Computed values

Cu$_{4}$Pb$_{3}$CaAs$_{4}$F$_{4}$ in I4mm, tetragonal / DFT (LDA) (remark: doubtful: it includes the strain energy of another functional's geometry) / mixing enthalpy with respect to P4/nmm CaCuAsF and P4/nmm PbCuAsF -0.756 meV per atom